Calculated properties

[r2SCAN] amorphous In-Zn-O with In:Zn = 1:1, O atom (bonded to 3 In and 1 Zn; 3.59 Å from the defect) at interstitial H (charge +1; as a hydroxyl; nearest metals Zn at 2.5 Å, Zn at 2.6 Å, Zn at 2.6 Å, In at 2.6 Å and In at 2.8 Å) (remark: not checked against measurements; a learned potential made the glass; without the cell's charged background, about 0.2 eV higher per unit of positive charge; with the core hole its sign may differ): initial-state ΔBE(O 1s) vs. the O mean in the defect-free film = 0.45 eV, O 1s binding energy shift without final-state effects, relative to the same atom in the absence of the defect = 0.02 eV
[r2SCAN] amorphous In-Ga-Zn-O (In:Ga:Zn = 1:4:1), O atom (bonded to 2 In and 1 Ga; 3.24 Å from the defect) at interstitial H (charge -1; as H on metal; nearest metals Ga at 1.7 Å, Ga at 1.8 Å, Ga at 2.6 Å, Zn at 2.7 Å and In at 3.1 Å) (remark: not checked against measurements; a learned potential made the glass; usually not the lowest form at this charge; without the cell's charged background, about 0.2 eV higher per unit of positive charge; with the core hole its sign may differ): initial-state ΔBE(O 1s) vs. the O mean in the defect-free film = -0.20 eV, O 1s binding energy shift without final-state effects, relative to the same atom in the absence of the defect = -0.15 eV